DFT results

At the r2SCAN meta-GGA level, an O atom (bonded to 1 In, 1 Ga and 1 Zn; to 2 In and 1 Ga without the defect; 3.49 Å from the defect) at interstitial H (charge +1; as a hydroxyl; nearest metals Zn at 2.5 Å, In at 2.6 Å, Ga at 2.9 Å, Zn at 2.9 Å and Zn at 3.1 Å) in amorphous InGaZnO4 quenched at 3 K/ps (remark: not checked against measurements; a learned potential made the glass; includes a lasting rearrangement of the glass; without the cell's charged background, about 0.2 eV higher per unit of positive charge; with the core hole its sign may differ) shows an initial-state O 1s binding energy relative to the average for oxygen in the defect-free film of -0.33 eV and an initial-state O 1s core-level binding energy shift relative to the same atom in the defect-free structure of -0.21 eV.